Calculated properties

B2AlP2Sb (P3m1) was studied in MACE-MPA-0 (machine-learned potential), where its lowest zone-centre optic mode frequency (negative when imaginary) equals 89.74 cm-1.
Within GGA-PBE, wurtzite CuI ([0001] axis strained uniaxially by -0.8%) is found to have a lowest zone-centre optic mode frequency (negative when imaginary) of 40.45 cm-1.
CaC2-type LaC2 was studied in GGA-PBE, where its lowest zone-centre optic mode frequency (negative when imaginary) equals 271.9 cm-1.
SiGe (Pmma) (-3% biaxial strain in the (010) plane, other dimensions held) was studied in GFN1-xTB (tight binding), where its lowest zone-centre optic mode frequency (negative when imaginary) equals 63.63 cm-1.
Experiment gives unstrained K3NaCr2O8 (P-3m1) a refractive index of 1.736 (at 589 nm, greatest principal value). Within GGA-PBEsol, K3NaCr2O8 (P-3m1) (+2% uniaxial strain along [0001]) is found to have a lowest zone-centre optic mode frequency (negative when imaginary) of 17.77 cm-1, an average ε_∞ of 2.832, an orientationally averaged refractive index in the long-wavelength limit of 1.683 and a n_e − n_o of 0.006.
rutile GeO2 (P4_2/mnm) was studied in GGA-PBE, where its lowest zone-centre optic mode frequency (negative when imaginary) equals 151.5 cm-1.
Within LDA, TiW2Se6 (R-3) is found to have a lowest zone-centre optic mode frequency (negative when imaginary) of -50.25 cm-1.
Within SevenNet-l3i5 (machine-learned potential), TiSiO4 (Cmmm) is found to have a lowest zone-centre optic mode frequency (negative when imaginary) of 143.3 cm-1.